Simulation summary

When triclinic Sc3Zr3Si2P4S24Cl [P1] is calculated with diffusion Monte Carlo on cohesion (with LDA's fixed nodes), the E_coh (DMC) is 4.43 eV per atom.

Experiment gives TeO2 (P41212) a cohesive energy of 3.57 eV per atom (heats of formation). When β-tellurium(IV) oxide is calculated with diffusion Monte Carlo on cohesion (with LDA's fixed nodes), the E_coh (DMC) is 3.53 eV per atom.

We ran diffusion Monte Carlo on cohesion (with LDA's fixed nodes) on tetragonal Be6SiC4 [P-4m2] and found that its E_coh (DMC) is 5.27 eV per atom.

We ran diffusion Monte Carlo on cohesion (with LDA's fixed nodes) on monoclinic MgB3C2N [C2/c] and found that its E_coh (DMC) is 6.16 eV per atom.

We ran diffusion Monte Carlo on cohesion (with LDA's fixed nodes) on hexagonal Ca2MgBe6Al3P9 [P63] and found that its E_coh (DMC) is 3.79 eV per atom.

We ran diffusion Monte Carlo on cohesion (with LDA's fixed nodes) on cristobalite-type phosphoryl nitride [I212121] and found that its E_coh (DMC) is 4.90 eV per atom.

We ran diffusion Monte Carlo on cohesion (with LDA's fixed nodes) on rhombohedral tricalcium diarsenide (Ca3As2) [R-3c] and found that its E_coh (DMC) is 3.49 eV per atom.